Computed values

crystal  symmetry  method  atomisation energy per atom including spin-orbit effects [eV/atom]
orthorhombic TaVO5  Pnma, orthorhombic  DFT (r2SCAN)  6.60
triclinic CuPtF6  P-1, triclinic  DFT (r2SCAN)  3.46
Y2IrO6  P21/c  DFT (r2SCAN)  5.99
weberite-type La3TaO7  Cmcm, orthorhombic  DFT (r2SCAN)  7.19